Simulation summary

formula	symmetry	functional	elastic constant C44 [GPa]	Poisson's ratio (Hill average)
Sc2AgSn	Fm-3m	vdW-DF-cx	58.38	0.336